First-principles data

compound; symmetry; case; functional; result
BBa₂Pd₆Sb; C2/m, monoclinic; point defect B_Pd[0], simulation box of 30 atoms; r2SCAN+SOC; average DOS within approximately ±0.4 eV of the Fermi level 0.439 states/eV per atom
Ba-Ag-Zn-In compound Ba₂AgZn₃In₄; C222, orthorhombic; point defect Al_In (site 2 of 3), 1 out of 12; HISS; average DOS within approximately ±0.4 eV of the Fermi level 0.447 states/eV per atom
V-Ni-Ga compound VNi₂Ga; Fm3̄m, cubic; -; DFT (PBEsol); average DOS within approximately ±0.4 eV of the Fermi level 1.044 states/eV per atom
TiCo6Si6; P-31m; Ga substituting for Si (site 1 of 3), 1 in 18; TM; "average DOS within approximately ±0.4 eV of the Fermi level 0.606 states/eV per atom; DOS spin polarization near EF -2.26 %; max. atomic spin moment ms 0.411 μB"